clean Ru(0001), reaction Ru(EtCp)2 → C14H17Ru* + H* (by C-H scission; Ru(EtCp)2 = bis(ethylcyclopentadienyl)ruthenium) at a full inhibitor layer of acetic acid (bound by AcOH → C2H3O2* + ½ H2; 7.6 per nm²), cell footprint 1.57 nm², gas pressure set to 10 Pa
functional: transition-state theory on optB88-vdW//r2SCAN+rVV10
remark: not checked against measurements; from a constrained structure, not a true saddle; the inhibitors move aside, over an unknown barrier; with estimated vibrations
Arrhenius E_a of the reaction from the adsorbed state at 250 °C: 3.61 eV
decadic logarithm of the rate coefficient in s⁻¹ for reaction out of the adsorbed state at 250 °C: -21.9
log10 γ (γ = reaction probability per collision) at 250 °C: -35.1

clean W(110), reaction Mo(NMe2)4 → C8H23MoN4* + H* (by C-H scission; Mo(NMe2)4 = tetrakis(dimethylamido)molybdenum) at a full inhibitor layer of aniline (bound by aniline → C6H6N* + ½ H2; 2.0 per nm²), cell footprint 1.48 nm², gas pressure set to 10 Pa
functional: transition-state theory on rev-vdW-DF2//r2SCAN+rVV10
remark: not checked against measurements; an unconfirmed saddle; with estimated vibrations
Arrhenius E_a of the reaction from the adsorbed state at 250 °C: 0.51 eV
decadic logarithm of the rate coefficient in s⁻¹ for reaction out of the adsorbed state at 250 °C: 3.7
base-10 logarithm of the reverse rate coefficient in s⁻¹ at 250 °C: 3.9
log10 γ (γ = reaction probability per collision) at 250 °C: -8.0

bare Cu(111), reaction Ru(tmm)(CO)3 → Ru(tmm)(CO)2* + CO* (Ru(tmm)(CO)3 = tricarbonyl(trimethylenemethane)ruthenium) at a full inhibitor layer of pyridine (bound by pyridine → C5H4N* + ½ H2; 4.7 per nm²), 1.48 nm² cell, gas at 10 Pa
functional: transition-state theory on rev-vdW-DF2//r2SCAN+rVV10
remark: not checked against measurements; a higher saddle may lie on the way; a surface atom is drawn up, over an unknown barrier; an unconfirmed saddle; with estimated vibrations
Arrhenius E_a of the reaction from the adsorbed state at 250 °C: 2.64 eV
decadic logarithm of the rate coefficient in s⁻¹ for reaction out of the adsorbed state at 250 °C: -12.4
base-10 logarithm of the reverse rate coefficient in s⁻¹ at 250 °C: 7.4
log10(r_fwd / s⁻¹) per site at 250 °C, reverse reaction neglected: -22.8

amorphous SiO2 with 4.1 OH per nm², reaction [C2H2N3]* + Mo(CO)6 → [C2H2N3]Mo(CO)5* + CO at a full inhibitor layer of 1,2,4-triazole (bound by triazole + OH* → C2H2N3* + H2O; 3.4 per nm²), 1.45 nm² cell, gas at 10 Pa
functional: transition-state theory on r2SCAN+rVV10
remark: not checked against measurements; an unconfirmed saddle; one patch of a glass that a learned potential made; the slab has a lower form; with estimated vibrations
Arrhenius E_a of the reaction from the adsorbed state at 250 °C: 1.39 eV
log10 of the prefactor of the reaction from the adsorbed state in s⁻¹ at 250 °C: 13.0
decadic logarithm of the rate coefficient in s⁻¹ for reaction out of the adsorbed state at 250 °C: -0.4
base-10 logarithm of the reverse rate coefficient in s⁻¹ at 250 °C: 5.0
log10 γ (γ = reaction probability per collision) at 250 °C: -12.0

Cu2O(100) with 5.6 bridging OH per nm² (a model of copper's native oxide), carrying the product of Ru(EtCp)2 → C14H17Ru* + H* (by C-H scission, and then H2O leaves to the gas, taking the surface's OH with it), reaction Ru(EtCp)(C7H8)* + H2 → RuH(C7H8)* + EtCpH, cell footprint 1.43 nm², gas pressure set to 10 Pa
functional: transition-state theory on rev-vdW-DF2//r2SCAN+rVV10
remark: not checked against measurements; the precursor's own reaction is doubtful; the reference surface relaxed to a lower form; the surface rearranged as it relaxed
Arrhenius E_a of the reaction from the adsorbed state at 250 °C: 1.76 eV
decadic logarithm of the rate coefficient in s⁻¹ for reaction out of the adsorbed state at 250 °C: -5.9
base-10 logarithm of the reverse rate coefficient in s⁻¹ at 250 °C: 12.8
Arrhenius activation energy for desorption of the gaseous product at 250 °C: 0.76 eV
log10 of the desorption rate constant of the gaseous product in s⁻¹ at 250 °C: 11.3
log10 γ (γ = reaction probability per collision) at 250 °C: -20.4

amorphous Si3N4 surface with 4.3 NH2 nm⁻² and 4.3 NH nm⁻², reaction N-H* + HfCp(NMe2)3 → N-Hf(C5H5)(NMe2)2* + HNMe2 (HfCp(NMe2)3 = (cyclopentadienyl)tris(dimethylamido)hafnium) at a full inhibitor layer of methanesulfonic acid (bound by MeSO3H + NH2* → CH3SO3* + NH3; 3.4 per nm²), cell footprint 1.16 nm², gas pressure set to 10 Pa
functional: transition-state theory on r2SCAN+rVV10
remark: not checked against measurements; a spectator ligand has slipped on or left its metal; from a constrained structure, not a true saddle; its edge-sharing tetrahedra may be unusually reactive; one patch of a glass that a learned potential made; the slab has a lower form; with estimated vibrations
Arrhenius E_a of the reaction from the adsorbed state at 250 °C: 2.44 eV
log10 of the prefactor of the reaction from the adsorbed state in s⁻¹ at 250 °C: 11.0
decadic logarithm of the rate coefficient in s⁻¹ for reaction out of the adsorbed state at 250 °C: -12.5
log10 γ (γ = reaction probability per collision) at 250 °C: -25.2

amorphous TiO2 with 4.1 OH per nm², reaction O-H* + Hf(MeCp)2Me(OMe) → O-Hf(MeCp)2Me* + MeOH (Hf(MeCp)2Me(OMe) = methoxo(methyl)bis(methylcyclopentadienyl)hafnium), 1.46 nm² cell, gas at 10 Pa
functional: transition-state theory on r2SCAN+rVV10
remark: this method missed its lab check on sticking probabilities; one patch of a glass that a learned potential made; with estimated vibrations
Arrhenius E_a of the reaction from the adsorbed state at 250 °C: 0.46 eV
log10 of the prefactor of the reaction from the adsorbed state in s⁻¹ at 250 °C: 14.5
decadic logarithm of the rate coefficient in s⁻¹ for reaction out of the adsorbed state at 250 °C: 10.1
base-10 logarithm of the reverse rate coefficient in s⁻¹ at 250 °C: 9.5
log10 γ (γ = reaction probability per collision) at 250 °C: 0.0

amorphous HfO2 with 6.7×10¹⁴ OH/cm², reaction [C5H7O2]* + HfCp(NMe2)3 → NMe2* + [C5H7O2]Hf(C5H5)(NMe2)2* (HfCp(NMe2)3 = (cyclopentadienyl)tris(dimethylamido)hafnium) at a full inhibitor layer of acetylacetone (enol) (bound by Hacac + OH* → C5H7O2* + H2O; 3.3 per nm²), cell footprint 1.19 nm², gas pressure set to 10 Pa
functional: transition-state theory on r2SCAN+rVV10
remark: not checked against measurements; a higher saddle may lie on the way; from a constrained structure, not a true saddle; one patch of a glass that a learned potential made; with estimated vibrations
Arrhenius E_a of the reaction from the adsorbed state at 250 °C: 2.17 eV
log10 of the prefactor of the reaction from the adsorbed state in s⁻¹ at 250 °C: 8.1
decadic logarithm of the rate coefficient in s⁻¹ for reaction out of the adsorbed state at 250 °C: -12.8
base-10 logarithm of the reverse rate coefficient in s⁻¹ at 250 °C: 3.0
log10(r_fwd / s⁻¹) per site at 250 °C, reverse reaction neglected: -21.8

amorphous WO3 with an OH density of 4.1 nm⁻², as a model of native W oxide, reaction O-H* + Ru(acac)2(CO)2 → O-Ru(acac)(CO)2* + Hacac (Ru(acac)2(CO)2 = bis(acetylacetonato)dicarbonylruthenium), cell footprint 1.46 nm², gas pressure set to 10 Pa
functional: transition-state theory on rev-vdW-DF2//r2SCAN+rVV10
remark: this method missed its lab check on sticking probabilities; a higher saddle may lie on the way; one patch of a glass that a learned potential made; the saddle covers only part of the step
Arrhenius E_a of the reaction from the adsorbed state at 250 °C: 0.95 eV
decadic logarithm of the rate coefficient in s⁻¹ for reaction out of the adsorbed state at 250 °C: 4.3
base-10 logarithm of the reverse rate coefficient in s⁻¹ at 250 °C: 7.9
log10 γ (γ = reaction probability per collision) at 250 °C: -6.9

pristine (100) surface of TiN, reaction WF6 → WF5* + F* at a full inhibitor layer of butanethiol (bound by BuSH → C4H9S* + ½ H2; 5.6 per nm²), cell footprint 1.78 nm², gas pressure set to 10 Pa
functional: transition-state theory on rev-vdW-DF2//r2SCAN+rVV10
remark: not checked against measurements; an unconfirmed saddle; its electronic state is in doubt; other bonds change too; the inhibitors move aside, over an unknown barrier; the reference layer relaxed to a lower form; with estimated vibrations
Arrhenius E_a of the reaction from the adsorbed state at 400 °C: 2.16 eV
decadic logarithm of the rate coefficient in s⁻¹ for reaction out of the adsorbed state at 400 °C: -5.3
log10(r_fwd / s⁻¹) per site at 400 °C, reverse reaction neglected: -14.8

amorphous Ta2O5 with 4.7×10¹⁴ OH/cm², reaction O-H* + Hf(NMe2)4 → O-Hf(NMe2)3* + HNMe2 (Hf(NMe2)4 = tetrakis(dimethylamido)hafnium) at a full inhibitor layer of bis(dimethylamino)dimethylsilane (bound by SiMe2(NMe2)2 + H* → SiC4H12N* + C2H7N; 3.1 per nm²), less one molecule per cell,, cell footprint 1.27 nm², gas pressure set to 10 Pa
functional: transition-state theory on optB88-vdW//r2SCAN+rVV10
remark: not checked against measurements; from a constrained structure, not a true saddle; one patch of a glass that a learned potential made; the slab has a lower form; with estimated vibrations
Arrhenius E_a of the reaction from the adsorbed state at 250 °C: 0.38 eV
decadic logarithm of the rate coefficient in s⁻¹ for reaction out of the adsorbed state at 250 °C: 4.8
base-10 logarithm of the reverse rate coefficient in s⁻¹ at 250 °C: 6.3
log10 γ (γ = reaction probability per collision) at 250 °C: -4.6

clean Mo(110), reaction [C5H14NSi]* + Mo(NtBu)2(NMe2)2 → NMe2* + [C5H14NSi]Mo(NtBu)2(NMe2)* (Mo(NtBu)2(NMe2)2 = bis(tert-butylimido)bis(dimethylamido)molybdenum) at a full inhibitor layer of (dimethylamino)trimethylsilane (bound by SiMe3(NMe2) → SiC5H14N* + ½ H2; 2.0 per nm²), cell footprint 1.54 nm², gas pressure set to 10 Pa
functional: transition-state theory on r2SCAN+rVV10
remark: not checked against measurements; with estimated vibrations
Arrhenius E_a of the reaction from the adsorbed state at 250 °C: 1.30 eV
log10 of the prefactor of the reaction from the adsorbed state in s⁻¹ at 250 °C: 9.5
decadic logarithm of the rate coefficient in s⁻¹ for reaction out of the adsorbed state at 250 °C: -3.0
base-10 logarithm of the reverse rate coefficient in s⁻¹ at 250 °C: 2.5
log10(r_fwd / s⁻¹) per site at 250 °C, reverse reaction neglected: -7.2

amorphous Al2O3 with 7.2×10¹⁴ OH/cm², reaction [C6H6N]* + MoO2Br2 → Br* + [C6H6N]MoO2Br at a full inhibitor layer of aniline (bound by aniline + OH* → C6H6N* + H2O; 4.5 per nm²), cell footprint 1.11 nm², gas pressure set to 10 Pa
functional: transition-state theory on rev-vdW-DF2//r2SCAN+rVV10
remark: not checked against measurements; from a constrained structure, not a true saddle; one patch of a glass that a learned potential made; the slab has a lower form; the top may be a constrained point on the way into the layer; with estimated vibrations
Arrhenius E_a of the reaction from the adsorbed state at 400 °C: 1.70 eV
decadic logarithm of the rate coefficient in s⁻¹ for reaction out of the adsorbed state at 400 °C: -0.6
log10 γ (γ = reaction probability per collision) at 400 °C: -17.0

hydroxylated monoclinic ZrO2(-111), with 4.5 bridging OH per nm², reaction O-H* + MoOCl4 → O-MoOCl3* + HCl, 1.33 nm² cell, gas at 10 Pa
functional: transition-state theory on r2SCAN+rVV10
remark: this method missed its lab check on sticking probabilities; a lower path may exist; includes a rearrangement of the surface
Arrhenius E_a of the reaction from the adsorbed state at 250 °C: 0.36 eV
log10 of the prefactor of the reaction from the adsorbed state in s⁻¹ at 250 °C: 12.9
decadic logarithm of the rate coefficient in s⁻¹ for reaction out of the adsorbed state at 250 °C: 9.4

H-terminated Si(100)-(2×1), one H per surface dimer atom, reaction PH2(tBu) → PH(tBu)* + H* (opening one of the surface's Si-Si bonds; PH2(tBu) = (tert-butyl)phosphine), cell footprint 1.18 nm², gas pressure set to 10 Pa
functional: transition-state theory on optB88-vdW//r2SCAN+rVV10
remark: r2SCAN+rVV10 missed its lab check on sticking probabilities
Arrhenius E_a of the reaction from the adsorbed state at 250 °C: 1.07 eV
decadic logarithm of the rate coefficient in s⁻¹ for reaction out of the adsorbed state at 250 °C: 1.8
base-10 logarithm of the reverse rate coefficient in s⁻¹ at 250 °C: 0.4
log10(r_fwd / s⁻¹) per site at 250 °C, reverse reaction neglected: -6.8